Calculated properties

At the r2SCAN with semicore states level, an O atom (bonded to 1 In, 1 Ga and 1 Zn at 1.83 to 2.17 Å) in amorphous phase of In-Ga-Zn-O with 2:1:3 cation stoichiometry (quenched structure 7, no defects) (remark: such values missed their lab check; a learned potential made the glass) shows a ¹⁷O C_Q of 3.34 MHz.
At the r2SCAN level, an O atom (bonded to 3 Ga; 3.79 Å from the defect) at interstitial H (charge +1; as a hydroxyl; nearest metals Ga at 2.4 Å, Ga at 2.5 Å, Ga at 2.8 Å, Ga at 3.0 Å and Ga at 3.1 Å) in Ga2O3 in the amorphous phase (remark: such values missed their lab check; a learned potential made the glass; includes a lasting rearrangement of the glass; the sign means little, as η is near 1) shows a ¹⁷O C_Q of -4.66 MHz and a η (EFG) of 0.99.
According to rev-vdW-DF2, an ordered monolayer of the phosphonic acid C6H2F5O3P (R-PO(OH)2 → RPO3H* + ½ H2, R = pentafluorophenyl) on Ru(0001) (clean surface) (areal density 3.17 nm⁻², 2-molecule supercell) has a mean number of adsorbate–substrate bonds of 3 per molecule and a mean O_ads–Ru_surf bond length of 2.24 Å.
At the r2SCAN+rVV10 on rev-vdW-DF2 geometries level, an ordered monolayer of the amine C4H11N (R-NH2 → RNH2*, R = butyl) on bare WC(0001), ending in W (areal density 4.55 nm⁻², 1-molecule supercell) (remark: not checked against measurements) shows a reaction energy per molecule relative to the uncoated surface and gas-phase molecules (negative = favorable) of -1.43 eV and a WF of the uncoated surface of 5.15 eV.
According to r2SCAN on r2SCAN+rVV10 geometries, a freestanding (110)-oriented rutile SnO2 (P42/mnm) film 6 cation layers thick (2×1 lateral cell (43 Å²), no adsorbates, 1 substitutional Zn at Sn sites and 1 V_O, dopants in the subsurface cation layer) (remark: the same calculation in r2SCAN+rVV10 missed its lab check) has an energy of segregation from the centre of the film (negative if favourable) of -0.095 eV per Zn.
According to r2SCAN+rVV10 on rescaled r2SCAN geometries, interstitial I in TiAl3 (space group I4/mmm) (most stable site, I takes a site of Al and pushes that atom out, I next to 4 Ti and 8 Al, host Al displaced off the lattice sites, I taken from I2 gas) (remark: not checked against measurements; the lowest interstitial has a host atom off its site, which may take a high barrier to reach; a lower, broken-up form of the interstitial isn't counted) has an energy of solution ΔE_sol (ZPE not included) of 4.91 eV and a solution energy E_sol with r²SCAN ZPE of 4.93 eV.
At the G0W0@ωB97X-D3(BJ)//ωB97X-D3(BJ) level, gaseous InMe3(OH2) (name: aquatrimethylindium) (remark: not checked against measurements) shows a vertical ionization energy from occupied level 8 (counted from the HOMO, degenerate levels as one) of 20.9 eV, a vertical ionization energy from occupied level 9 (counted from the HOMO, degenerate levels as one) of 21.3 eV, a vertical ionization energy from occupied level 10 (counted from the HOMO, degenerate levels as one) of 23.1 eV, a vertical ionization energy from occupied level 11 (counted from the HOMO, degenerate levels as one) of 23.2 eV and a vertical ionization energy from occupied level 12 (counted from the HOMO, degenerate levels as one) of 33.6 eV.
According to HSE06, Ba on Hf's site next to C on O's site in monoclinic HfO2 (space group P21/c) (in its lowest form at each charge) (remark: not checked against measurements) has a change in defect formation energy at -1.5% volumetric strain under hydrostatic deformation, charge state +2, Fermi level at the VBM of 333 meV, a change in defect formation energy at +1.5% volumetric strain under hydrostatic deformation, charge state +2, Fermi level at the VBM of -374 meV, a ΔE_form (-2% biaxial strain, (001) plane, q = +2, EF at VBM) of 366 meV, a ΔE_form (+2% biaxial strain, (001) plane, q = +2, EF at VBM) of -546 meV, a ΔE^f (q = +2, EF = Ev, σ ∥ [100], ε = -1%) of 25 meV and a ΔE^f (q = +2, EF = Ev, σ ∥ [100], ε = +1%) of -47 meV.
At the r2SCAN level, nitrogen on the oxygen site near the Al2O3/GaN(0001) interface (amorphous Al2O3 on GaN(000-1) (N face), interface no. 2, 1.1 Å from the interface into the Al2O3, site with 3 Al nearest neighbours) (remark: one site in one model; the same calculation in HSE06 missed its lab check) shows a thermodynamic charge-state transition energy (0/-1) from the valence band top of GaN of 1.41 eV.
At the r2SCAN+rVV10 level, one He atom in Ta3N5 glass (most stable location in one simulation box, center-to-nearest-atom distance in undisturbed glass: 2.37 Å, shortest contact: He···N 2.45 Å) (remark: not checked against measurements; a learned potential made the glass) shows a dissolution energy (referenced to the free gas, negative if favorable) of 0.23 eV and a ZPE correction to the solution energy of 0.05 eV.
At the CCSD(T)//ωB97X-D3(BJ) level, the protonolysis reaction Si(CH3)2(NH2)2(g) + NH3(g) → Si(CH3)(NH2)3(g) + CH4(g) shows a reaction enthalpy ΔHr (298 K) of -69.9 kJ mol⁻¹.
At the DD-r2SCAN + one-dimensional multiphonon theory with HSE06 coupling level, C on Si's site next to a vacancy of N in β-Si3N4 (space group P63/m) (on the N site with 3 Si neighbours at a mean 1.74 Å, net spin 1 μB at charge -2 and 0 μB at charge -3, in a metastable form at charge -3) (remark: the same atoms are lower as another defect; the repulsion is overstated; such values missed their lab check badly, and real capture can be far faster) shows an electron capture cross-section σn at room temperature via direct multiphonon emission, defect charge q = -2 before capture of 6.5e-20 cm².
According to ωB97M-V/C-PCM//B3LYP-D4, the aqueous-phase oxidation of SiH(OH)2-GeH3 (a model cluster for SiGe) with H2SO5 at the Si-Ge bond (3 extra explicit H2O, preassociated etchant at 1 mol/L, multistep oxidation) (remark: this method missed its lab check) has a reactant-complex free energy at 25 °C, referenced to the free reactants of 13.3 kJ mol⁻¹, a Gibbs energy change at 25 °C on going from the separated reactants to transition state 1 (Si-O formation accompanied by 2 H transfers) of 48.0 kJ mol⁻¹, a Gibbs free energy at 25 °C of adduct intermediate Int1 referenced to the infinitely separated reactants of 54.3 kJ mol⁻¹, a Gibbs free energy of the second intermediate (adduct) relative to the separated reactants at 25 °C of 42.0 kJ mol⁻¹, a ΔG_TS3 (relative to separated reactants, Ge-O formation, Si-Ge cleavage, O-O cleavage, H transfer, T = 25 °C) of 85.7 kJ mol⁻¹ and a relative Gibbs energy of the post-reaction complex (25 °C, separated reactants as zero) of -468.7 kJ mol⁻¹.
At the r2SCAN+rVV10 level, a polar orthorhombic Hf0.5Zr0.5O2(001) thin film (space group Pca2_1) with silicon-terminated CoSi2(001) top and bottom electrodes shorted together (8 cation planes thick, ordered alloy, fluorite-type CoSi2 strained to fit the film, abrupt single-domain model, polarization counted from cubic fluorite, with 1/2 F added for each outermost cation at its top interface, polarized toward the top interface) (remark: not checked against measurements; the electrode is strained by up to 5.1%; includes any change in the interface's reconstruction) shows an energy change from the stoichiometric interface (relative to F2 at 0 K, uncorrected) of -3.70 eV per F added.
According to r2SCAN+rVV10//rev-vdW-DF2, the reaction Si3H8* → SiH3SiHSiH3* + H* on Si-terminated tetragonal MoSi2(112) precovered with 3.6 (Cp) per nm² (1.65 nm² cell) (remark: not checked against measurements; the layer rearranges into a higher form than its reference, and a lower one may exist; the search may have missed a lower arrangement of the layer) has a reaction energy relative to isolated adsorbed species, without coadsorbate interactions of 0.25 eV.
At the r2SCAN+rVV10 level, the reaction AlCl3(g) → AlCl2* + Cl* (dissociative adsorption; AlCl2 goes to the C atom and Cl to the Si atom) at two bonded surface atoms (bare Si and bare C) on otherwise hydrogen-terminated 4H-SiC(11-20) surface (1.07 nm² supercell) (remark: the saddle covers only a later part of the step) shows a zero-point correction to the activation barrier (from the start of the path) of -0.01 eV and a ΔE_ZPE of the TS, referenced to infinitely separated reactants of 0.06 eV.